PbHgP₂Se₆ (Pc, monoclinic) / r2SCAN meta-GGA / net magnetization: 0.00 μB/atom
Ta₅SnH₄ (P4̄m2, tetragonal) / r2SCAN meta-GGA / computed bandgap energy: 0.00 eV
La₂ZnO₄ (I4/mmm, tetragonal) / r2SCAN meta-GGA / DOS effective mass of electrons mde: 0.59 m₀ / lightest principal electron mass: 0.52 m₀ / m*e along the heaviest axis: 0.79 m₀ / energy separation to the next conduction band at the CBM: 1.24 eV / density of states effective mass of holes mdh: 2.15 m₀ / effective hole mass mh* along the direction of smallest mass: 0.47 m₀
RbAu₂Zn₃ (P6/mmm, hexagonal) / r2SCAN meta-GGA / atomic volume: 21.3 Å³ per atom
demicheleite-(Br) (BiSBr) (Pnma) / vdW-DF-cx / ρ_calc: 6.66 g/cm3 / decomposition energy ΔEd (compound minus competing phases): -33 meV atom⁻¹ [lab value: density = 6.83 g/cm³ (298 K, X-ray)]
LiNb₂Pd₂ (I4/mmm, tetragonal) / r2SCAN meta-GGA / transport spin polarization (negative if minority spins dominate): 0.0 % / lowest intraband plasma frequency over all polarization directions: 4.73 eV / max. eigenvalue of the ωp tensor: 5.32 eV / ρλ: 10.6 10⁻¹⁶ Ω m² / best-axis ρλ product: 9.5 10⁻¹⁶ Ω m² / ρλ along the worst axis: 13.9 10⁻¹⁶ Ω m²
LuZnGaO4 (P2/m) / r2SCAN meta-GGA / hole effective mass in the heaviest direction: 9.05 m₀ / separation ΔE between the top valence band and the next lower band at the hole band edge: 0.45 eV / minimum interband spacing to the next-higher band over near-edge electron states: 2.40 eV / minimum energy spacing between the highest and second-highest valence bands near the band edge: 0.11 eV / absolute CBM offset between spin channels: 0.00 eV / energy separation between the VBM and the opposite-spin valence band edge: 0.00 eV
Ba(N₃)Cl (I4̄m2, tetragonal) / r2SCAN meta-GGA / formation enthalpy: -1.00 eV atom⁻¹
Cs₃Pt₂Ge₂Cl (Pmmn, orthorhombic) / r²SCAN+rVV10 / net magnetization: 0.00 μB/atom
Ba₂AcN₂Cl (Cm, monoclinic), treated as non-magnetic / r²SCAN+rVV10 / computed bandgap energy: 0.87 eV
ScVGe (P4/nmm, tetragonal) / r2SCAN meta-GGA / atomic volume: 17.0 Å³ per atom
BaGe(AsO4)2 (C2/m) / r²SCAN with independent particles and HSE06's gap, at 589 nm / Δn at 589 nm (for hν < direct Eg): 0.050 / refractive index n at 589 nm (below the direct band gap): 1.77